First-principles data

formula; functional; remark; result
one CO2 on free-standing 1L h-BN with a ring hexavacancy (6 edge atoms, one H each); RPBE-D3(0) on r2SCAN+rVV10 geometries; "r2SCAN+rVV10 missed its lab check on the few such cases measured; bonds of the sheet break open; the molecule pulls one of the sheet's atoms from its place; one such state, which may not be the lowest"; energy relative to the free gas (chemisorbed) -0.45 eV
one O2 molecule on free-standing pristine graphene; RPBE-D3(0) on r2SCAN+rVV10 geometries; "r2SCAN+rVV10 missed its lab check on the few such cases measured; bonds of the sheet break open; one such state, which may not be the lowest"; energy relative to the free gas (dissociated and chemisorbed) 0.28 eV